With r2SCAN+U+rVV10, we obtain for FeF6 (space group No. 15) a theoretical E_g (direct) of 1.24 eV.
Calculations on titanium triselenide (TiSe3) (space group No. 11) with HSE06 yield a theoretical E_g (direct) of 0.71 eV, a theoretical band gap in the presence of spin-orbit coupling of 0.46 eV and a theoretical smallest same-k valence-to-conduction gap with SOC of 0.67 eV.